First-principles data

According to SevenNet-0 (machine-learned potential), a neutral vacancy on the Co sublattice (V_Co) (6-fold site) in Co5NiS8 in I-4m2 (pure-element reservoirs, 28-atom supercell) has a formation energy E_f of 2.21 eV.
At the PBEsol level, MnAg2Au6Cu2 in C2/m shows an average bond length from Au to its 12 closest atoms of 2.830 Å and an average bond length from Ag to its 12 closest atoms of 2.801 Å.
According to TASK, the (100) face of TaNb2Al9 in C2/m (12.8 Å thick) has a calculated energy band gap of 0.00 eV.
According to PBEsol, the (11-20) face of HgZnSeTe in P3m1 (8.6 Å thick) has a conduction band minimum below the vacuum level of 4.20 eV.